Computed values

Within HSE06 hybrid DFT, a complex of a substitutional Bi atom and an interstitial Cl atom in silicon-I (μ_tot(q = +2) = 0 μB, μ_tot(q = +1) = 1 μB) (remark: one charge is never the lowest (negative U); the pair isn't bound at some charges; such values missed their lab check) is found to have a relaxation energy (charge +2, from the geometry of charge +1) of 0.27 eV, a Huang Rhys factor (charge +2, from the geometry of charge +1) of 13, an effective phonon energy (charge +2, along the +2/+1 configuration coordinate) of 22 meV, an effective phonon energy (charge +1, along the +2/+1 configuration coordinate) of 14 meV and an emission width at 0 K (hole capture at charge +1) of 0.18 eV.

An O atom (bonded to 3 In at 2.02 to 2.11 Å) in amorphous indium gallium zinc oxide with an atomic ratio of In:Ga:Zn = 10:1:1 (defect-free, melt-quenched sample 5) was studied in r2SCAN with semicore states (remark: such values missed their lab check; a learned potential made the glass), where its quadrupole coupling C_Q of ¹⁷O equals 5.04 MHz.

Within r2SCAN+rVV10 on rescaled r2SCAN geometries, the V_Ta–O complex in tantalum disilicide (P6222, no. 180) (O coordinated by 3 Si) (remark: not checked against measurements) is found to have a binding energy of interstitial O to the vacancy (positive if they attract, without zero-point energy) of 1.80 eV and a binding energy of interstitial O to the vacancy (positive if they attract, with zero-point energy from r2SCAN) of 1.81 eV.

CH2CHCCCHCHC adsorbed on the Ir (100) facet was studied in RPBE//rev-vdW-DF2 (remark: the same calculation in rev-vdW-DF2 missed its lab check), where its formation energy (against CH4(g) and H2(g)) equals 8.00 eV.

a Ge dangling bond (backed by two Ge and one O) near the interface of HfO2 on Ge(001) (0.4 Å into the Ge from interface 2, the lower (001) face of Ge against HfO2, total charge 0, reaction: among the atoms of Ge-H + HF, a step that breaks Ge-H, O-Hf, Hf-O, O-H and Hf-F and forms Ge-F, Hf-O and H-H) was studied in r2SCAN meta-GGA (remark: one path at one site in one model; a more direct path may be much lower; an end point may not be fully relaxed; may include a change elsewhere in the stack; the climb out of an intermediate well exceeds this barrier; more than one step, with one saddle converged; not checked against measurements), where its reverse barrier equals 0.21 eV.

Within harmonic transition-state theory on rev-vdW-DF2, the reaction CH2NH* → CHNH* + H* on Al/Cu-terminated θ-CuAl2(101) (remark: this method missed its lab check on barriers) is found to have a log10 of the forward rate constant in s⁻¹ (200 °C) of 3.0, a log10 of the forward rate constant in s⁻¹ (300 °C) of 4.9, a log10 of the forward rate constant in s⁻¹ (400 °C) of 6.2, a log10 of the backward rate constant in s⁻¹ (300 °C, per site at unit coverages) of 7.1 and a log10 of the reaction probability per collision from the gas (300 °C) of 0.0.

CHOH adsorbed on Ru(10-15) precovered with 1.8 (Cp) per nm² (1.69 nm² cell) was studied in rev-vdW-DF2 (remark: this method missed its lab check on clean surfaces), where its formation energy (against CH4(g), H2O(g) and H2(g)) equals 0.79 eV.

Vacancy-trapped carbon in tantalum (P42/mnm, no. 136) (energetically most favorable Ta site) was studied in RPBE on rescaled r2SCAN geometries (remark: not checked against measurements; includes the vacancy's move to another kind of site), where its log10 of the vacancies per host atom needed to trap half of the C (100 °C) equals -5.4, its log10 of the vacancies per host atom needed to trap half of the C (400 °C) equals -3.2 and its log10 of the vacancies per host atom needed to trap half of the C (800 °C) equals -2.1.

the second intermediate of the SiF3–N(SiH3)2 cluster (modelling silicon nitride) during hydrolytic cleavage of its Si–N bond in water (no further explicit waters, etchant at 1 mol/L, associative path; at this point: adduct) was studied in B3LYP-D4/C-PCM, where its Si-N distance (bond to the leaving group) equals 2.004 Å, its Si-O distance (new bond) equals 1.644 Å and its angle between the new bond and the bond to the leaving group equals 86 degrees.

Within ωB97M-V/SMD//B3LYP-D4, the aqueous cleavage of the Mo-O bond of MoO2(OH)-OMoO2OH (a cluster model of MoO3) by acid hydrolysis with H3O⁺ (6 further explicit waters, etchant at 1 mol/L, hydrolysis) (remark: this method missed its lab check; includes the metal's uptake of water; the metal may hold too few waters; forms with a further bridge, which can be much lower, were left out) is found to have a Gibbs energy of the reactant complex relative to the separated reactants (25 °C) of -10.0 kJ/mol, a Gibbs energy of the transition state relative to the separated reactants (Mo-O breaks, 25 °C) of 28.3 kJ/mol and a Gibbs energy of the product complex relative to the separated reactants (25 °C) of 16.5 kJ/mol.

An O atom (bonded to 1 Ga and 3 Zn at 1.90 to 2.19 Å) in gallium zinc oxide (amorphous, 1 Ga per 2 Zn) (defect-free, melt-quenched sample 3) was studied in r2SCAN with semicore states (remark: such values missed their lab check; a learned potential made the glass), where its quadrupole coupling C_Q of ¹⁷O equals 3.02 MHz.

A free-standing 1.28 nm diameter [110] nanowire of Al3Hf (I4/mmm) (D022 structure, 42 atoms per repeat, as Al31Hf11) was studied in RPBE on rescaled r2SCAN geometries, where its density of states at the Fermi level equals 0.659 states/(eV atom).

A substitutional Ba impurity at the C site in 4H-silicon carbide (P63mc, no. 186) (hexagonal C position in the 4H lattice, charge q = +2, 2 unpaired e⁻) was studied in r2SCAN + T-matrix (remark: not checked against measurements; the defect's scattering is probably a little low; a charged defect's resonance can depend on the cell's size; leaves out scattering by the defect's spin or reorientation), where its lowest resonant phonon-scattering frequency (sharp or broad, from the scattering phase shifts) equals 2.8 THz.

Within r2SCAN ΔSCF on r2SCAN+rVV10 geometries, a surface Mo atom (bonded to 10 Mo, and to C of the adsorbate; level with the adsorbate-free surface's top heavy atom; one of 3 alike) beside intact adsorbed CH3 on clean Mo(110) surface (θ = 0.89 nm⁻²) is found to have a core-level Mo 3d5/2 binding energy (from the Fermi level, calibrated to one measured line) of 227.76 eV, a core-level Mo 3d5/2 binding-energy shift (relative to the substrate's own line) of -0.13 eV, an initial-state part of the Mo 3d5/2 shift (relative to the substrate's own line) of 0.01 eV and a final-state (screening) part of the Mo 3d5/2 shift (relative to the substrate's own line) of -0.14 eV.

Within r2SCAN+rVV10, the etch step (*Ge)(*GeH)2GeH + HCl(g) → (*GeH)2GeHCl + *GeH (HCl breaking the Ge-Ge back bond) on Ge(110) surface with each topmost Ge atom bonded to one H atom (cell area 1.36 nm²) (remark: so low a frequency is only rough) is found to have a lower bound on the transition state's imaginary frequency of 199 cm-1.

Within ωB97M-V//r2SCAN+rVV10, the reaction NH2* + N2H4 → NHNH2* + NH3 (surface group's replacement) on GaN(10-10), with one NH2 on each top Ga and one H on each top N (0.99 nm² cell) (remark: not checked against measurements; a lower path may exist) is found to have an activation barrier (from the adsorbed state) of 1.90 eV, a transition-state energy (relative to the separated reactants) of 1.35 eV and a reverse barrier (from the adsorbed products) of 1.75 eV.